Computed values

Sn6Cu3Co (P3m1) / r2SCAN meta-GGA / E_form 0.1 eV atom⁻¹
ruthenium diselenide (C2/m) / rVV10 / E_form -0.3 eV atom⁻¹ [measured: RuSe2 (Pa-3): formation enthalpy -38.6 kcal/mol (298 K)]
Rh2CoSn (I4/mmm) / PET-OMat-S (machine-learned potential) / E_form -0.2 eV atom⁻¹
Nb2ZrHfN4 (C2/m) / r2SCAN meta-GGA / E_form -1.6 eV atom⁻¹
IrSrSi (P4/nmm) / r2SCAN-L (remark: doubtful: it includes the strain energy of another functional's geometry) / E_form -0.7 eV atom⁻¹
RuTa2 (P4/mmm) / DFT-LDA (remark: doubtful: it includes the strain energy of another functional's geometry) / E_form -0.2 eV atom⁻¹
K2RbFrBr3Cl (Pm) / MS1 / E_form -1.9 eV atom⁻¹
RuCo5TiTa (Pmm2) / DFT (PBEsol) / E_form -0.2 eV atom⁻¹